Calculated properties

When Mg₄RhAg (P4/mmm) is calculated with GGA-PBEsol, the lowest optical phonon frequency at Γ (imaginary shown as negative) is 64.00 1/cm. We ran vdW-DF-cx on Ba₂Zn₂PSbF₂ (P4mm) (remark: doubtful) and found that its lowest optical phonon frequency at Γ (imaginary shown as negative) is 29.08 1/cm.